Computed values

monoclinic ZnPVO₅ [#15], neutral zinc vacancy, 32 atoms/cell by SCAN+rVV10 => net spin moment of the cell 5.999 μB, largest spin moment on one atom 1.511 μB
orthorhombic Co₅Al₂Ga₄ [#44] by MACE-MPA-0 (machine-learned potential) => formation energy -0.4 eV/atom
MgBe2S3 [Cc], (010) surface, 5.5 Å film by r²SCAN => electron affinity 2.7 eV
SnSb2Te4 [R-3m], Ag substituting for Sb, 1 in 8 by r2SCAN+rVV10 => substitution energy 0.4 eV